First-principles data

YTi3N4 in Pm-3m | PET-OMat-S (machine-learned potential) | formation energy: -1.57 eV atom⁻¹
Ga3PSb2 in P3m1 | AM05 (remark: doubtful: it includes the strain energy of another functional's geometry) | formation energy: -0.16 eV atom⁻¹